## GaN(0001) with three F for every four top Ga atoms and adsorbed O3, non-dissociative adsorption, θ = 0.95 nm⁻²
HSE06-D3//r2SCAN+rVV10 results
remark: not checked against measurements; the gap nearly closes, so it's sensitive to the cell and method; the slab has an unscreened polarization field; a bond of the surface opens
adsorption energy (negative if bound): -0.21 eV

## HBr on α-quartz SiO2(0001) with a surface F density of 9.7 nm⁻², non-dissociative adsorption, θ = 0.70 nm⁻²
rev-vdW-DF2//r2SCAN+rVV10 results
remark: not checked against measurements
adsorption energy (negative if bound): -0.15 eV

## Ru(cymene)(chd) adsorbed on Ru(0001) precovered with 7.5 O per nm², 1.59 nm² cell, chd: 1,3-cyclohexadiene, cymene: p-cymene
rev-vdW-DF2 results
remark: this method missed its lab check on clean surfaces; includes a transfer of charge that depends on the cell, and is probably overstated
adsorption energy (negative if bound): -1.25 eV

## Rh(EtCp)(cod) adsorbed on Rh(211) precovered with 7.9 NH per nm², 1.78 nm² cell, cod: 1,5-cyclooctadiene
rev-vdW-DF2 results
remark: this method missed its lab check on clean surfaces
adsorption energy (negative if bound): -0.97 eV